With TASK, we obtain for As on the Ga site near the interface of Al2O3 on As-terminated GaAs(001) (5.2 Å into GaAs from interface 2, lower As-terminated (001) GaAs against Al2O3, site bonded to 4 As) (remark: one site in one model; the same calculation in HSE06 missed its lab check) a thermodynamic charge transition level ε(+2/+1) referenced to the GaAs valence band maximum of 0.30 eV and a thermodynamic charge transition level ε(+1/0) referenced to the GaAs valence band maximum of 0.65 eV. Calculations on O vacancy close to the GaAs(110)/HfO2 interface (0.0 Å from interface 1 toward the GaAs bulk, top (110) GaAs/HfO2 boundary, bonds to 1 Ga + 1 Hf) with TASK (remark: one site in one model; the same calculation in HSE06 missed its lab check) yield a thermodynamic charge transition level ε(0/-2) referenced to the GaAs valence band maximum of 1.23 eV. With HISS, we obtain for an As vacancy near the interface of pseudomorphic In0.5Ga0.5P on GaAs(001) (2.1 Å into the GaAs from interface 1, at a site bonded to 4 Ga) (remark: one site in one model; the same calculation in HSE06 missed its lab check) a thermodynamic charge transition level ε(+3/+1) referenced to the GaAs valence band maximum of 0.15 eV and a thermodynamic charge transition level ε(+1/-1) referenced to the GaAs valence band maximum of 1.01 eV. Calculations on an As vacancy near the heterointerface of Al0.25Ga0.75As grown pseudomorphically on GaAs(001) (depth 3.5 Å in GaAs from interface 1, 4 Ga nearest neighbours) with r2SCAN (remark: one site in one model; a metastable level in HSE06; the same calculation in HSE06 missed its lab check) yield a thermodynamic charge transition level ε(+1/0) referenced to the GaAs valence band maximum of 0.48 eV and a thermodynamic charge transition level ε(0/-1) referenced to the GaAs valence band maximum of 0.42 eV.